ordered Hf0.5Zr0.5O2 (Pmmn) by WC → computed direct band gap 4.190 eV
Sc2InGaO6 (P-3m1), -1.5% uniaxial strain along [0001] by WC → computed direct band gap 1.884 eV
Ba2TiSnO6 (Fm-3m), at 6 GPa by r2SCAN+rVV10 → computed direct band gap 3.612 eV
ZnSe (P4/nmm) by rev-vdW-DF2 → computed direct band gap 1.530 eV [observed: ZnSe (F-43m): band gap = 2.7 eV (bulk)]
LiBiZr2S6 (Pmm2) by DFT (PBEsol) → computed direct band gap 1.433 eV
K2Li8TaNbO10 (P1), -0.8% biaxial strain in the (010) plane by hybrid DFT (HSE06) → computed direct band gap 5.739 eV
ZrTi3O8 (Cmmm) by DFT (PBE) → computed direct band gap 2.062 eV
LaYO3 (P3m1), +0.75% biaxial strain in the (10-10) plane by DFT (PBEsol) → computed direct band gap 4.361 eV
MgHgPBr (R3m), on the lattice of MgHgAsBr by DFT (PBEsol) (remark: doubtful: the gap is so narrow that the bands may be crossed or inverted) → computed direct band gap 0.087 eV
rhombohedral KNbO3 by hybrid DFT (HSE06) → computed direct band gap 4.725 eV
AlBN2 (P-6m2), at 4.5 GPa by PBE+D3 → computed direct band gap 2.072 eV
ZnLa2P2Te (P-6m2) by PBE0@PBE → computed direct band gap 3.132 eV